| Formula | Case | Method | Remark | Highest harmonic vibrational frequency of the defect atoms (host fixed) [cm-1] | Bader charge on that F atom [e] |
|---|---|---|---|---|---|
| one F atom replacing one O atom in a-InGaZnO4 at a reduced density of 4.75 g/cm³ | total charge +1, fluoride configuration, first shell of F: Ga/In/In at 1.93/2.19/2.33 Å | r2SCAN | a learned potential made the glass | 455 | -0.79 |